Computed values

Pt16GaCu15 in R-3m, #166 by r2SCAN-L => density of states within about 0.4 eV of the Fermi energy 0.495 states/eV per atom
Heusler MnCo2Ge, Ti atom occupying a Co lattice site, substituted fraction x = 1/16 by DFT (PBEsol) (remark: doubtful) => density of states within about 0.4 eV of the Fermi energy 0.517 states/eV per atom, spin polarization P close to the Fermi level 26.77 %, total spin magnetic moment of the cell 37.23 μ_B, largest local magnetic moment (spin contribution) 2.983 μ_B
ScHf3N2 in P-3m1, #164, neutral Sc on the Hf site, periodic cell with 36 atoms by r2SCAN+D3(BJ) => density of states within about 0.4 eV of the Fermi energy 0.648 states/eV per atom
Mg4IrRhSn2 in P-6m2, #187, Ni atom occupying a Rh lattice site, substituted fraction x = 1/4 by OFR2 => density of states within about 0.4 eV of the Fermi energy 0.336 states/eV per atom
Nb24Al27Co in R-3m, #166 by BEEF-vdW => density of states within about 0.4 eV of the Fermi energy 0.587 states/eV per atom
Zr6PdIn in Pm-3, #200, Zn atom occupying an In lattice site, substituted fraction x = 1/4 by r2SCAN+SOC => density of states within about 0.4 eV of the Fermi energy 1.038 states/eV per atom
LiNiH3 in Pm-3m by hybrid DFT (HSE06) => density of states within about 0.4 eV of the Fermi energy 0.131 states/eV per atom
Hf4Ta2Al3C3 in C2/c, #15 by DFT (r2SCAN) => density of states within about 0.4 eV of the Fermi energy 0.311 states/eV per atom
La5InTe4 in I4/m, Se substituting for Te, 1 in 16 by DFT (r2SCAN) => density of states within about 0.4 eV of the Fermi energy 0.486 states/eV per atom
Ba4Au3 in P-1, #2, Hf atom occupying a Ba lattice site (5-fold site), substituted fraction x = 1/20 by DFT (PBEsol) => density of states within about 0.4 eV of the Fermi energy 0.754 states/eV per atom
Ta4AlC3 MAX phase by DFT-LDA => density of states within about 0.4 eV of the Fermi energy 0.290 states/eV per atom
TaRh in P4/nmm, #129, Sn atom occupying a Ta lattice site, substituted fraction x = 1/16 by DFT (PBEsol) => density of states within about 0.4 eV of the Fermi energy 0.847 states/eV per atom
RhSn2 in I4/mcm, #140, Sc atom occupying a Rh lattice site, substituted fraction x = 1/8 by hybrid DFT (HSE06) => density of states within about 0.4 eV of the Fermi energy 0.361 states/eV per atom
Cu2Sn in P4/nmm, #129, Cd atom occupying a Sn lattice site, substituted fraction x = 1/8 by DFT-LDA => density of states within about 0.4 eV of the Fermi energy 0.324 states/eV per atom
MoAl5 in R-3c, #167, Hg atom occupying an Al lattice site (next to 9 Al and 3 Mo), substituted fraction x = 1/40 by DFT (PBEsol) => density of states within about 0.4 eV of the Fermi energy 0.235 states/eV per atom
Ba4N4ClF in C2, #5 by optPBE-vdW => density of states within about 0.4 eV of the Fermi energy 0.400 states/eV per atom
USbTe in P4/nmm, #129, neutral Te monovacancy, periodic cell with 24 atoms by DFT (PBEsol) => density of states within about 0.4 eV of the Fermi energy 2.302 states/eV per atom, spin polarization P close to the Fermi level 85.99 %, total spin magnetic moment of the cell 22.14 μ_B, largest local magnetic moment (spin contribution) 2.437 μ_B
Pt2Au2Cu3 in P-1, #2, In atom occupying an Au lattice site, substituted fraction x = 1/8 by DFT-LDA => density of states within about 0.4 eV of the Fermi energy 0.417 states/eV per atom
Mo3ReSe8 in Imm2, #44 by HSE06+D3(BJ) => density of states within about 0.4 eV of the Fermi energy 0.182 states/eV per atom
Ru6TaMo5Ni4 in Fmm2, #42 by N12 => density of states within about 0.4 eV of the Fermi energy 0.896 states/eV per atom
TaNb4Cu4Si4 in I4/m, #87, neutral Cu monovacancy, periodic cell with 26 atoms by DFT (PBEsol) => density of states within about 0.4 eV of the Fermi energy 0.362 states/eV per atom
LaCu2GaGe in I4mm, Au substituting for Ga, 1 in 5 by hybrid DFT (HSE06) => density of states within about 0.4 eV of the Fermi energy 0.330 states/eV per atom
YTiIr2Al in I-4m2, #119 by rVV10+SOC => density of states within about 0.4 eV of the Fermi energy 0.729 states/eV per atom
Ba2MgAu in R3m, #160, Zn atom occupying a Mg lattice site, substituted fraction x = 1/7 by r2SCAN+SOC => density of states within about 0.4 eV of the Fermi energy 0.913 states/eV per atom
A15 Mo3Al in Pm-3n, Cr substituting for Al, 1 in 8 by DFT (PBEsol) => density of states within about 0.4 eV of the Fermi energy 0.574 states/eV per atom, spin polarization P close to the Fermi level 3.77 %, total spin magnetic moment of the cell 0.509 μ_B, largest local magnetic moment (spin contribution) 0.448 μ_B
Ca3Cu4Ga4 in I-43m, #217, Zn atom occupying a Cu lattice site, substituted fraction x = 1/16 by HSE12 => density of states within about 0.4 eV of the Fermi energy 0.330 states/eV per atom
Hf3Pd4 in R-3, #148, neutral Hf on the Pd site (14-fold site), periodic cell with 28 atoms by DFT (r2SCAN) => density of states within about 0.4 eV of the Fermi energy 0.741 states/eV per atom
LaYRh2Ge4 in C2/m, #12 by vdW-DF3-opt2 => density of states within about 0.4 eV of the Fermi energy 0.442 states/eV per atom
cubic Laves phase PuIr2, Zr atom occupying a Pu lattice site, substituted fraction x = 1/8 by DFT-LDA => density of states within about 0.4 eV of the Fermi energy 2.034 states/eV per atom, spin polarization P close to the Fermi level 65.78 %, total spin magnetic moment of the cell 33.52 μ_B, largest local magnetic moment (spin contribution) 4.691 μ_B
In12C2P3N in P1, #1 by DFT (PBEsol) => density of states within about 0.4 eV of the Fermi energy 0.273 states/eV per atom, energy relative to the composition-weighted average of In6CN2 and In6CP2 in their C2/m forms 13.46 meV atom⁻¹
Sr3Pt4Zn4 in Immm, #71 by DFT (PBEsol) (remark: doubtful) => density of states within about 0.4 eV of the Fermi energy 0.349 states/eV per atom
Pd3NiSe4 in P42/m by DFT (r2SCAN) (remark: doubtful: the average over energy may be far from the value at the Fermi level itself, and can even change the other way) => density of states within about 0.4 eV of the Fermi energy 0.542 states/eV per atom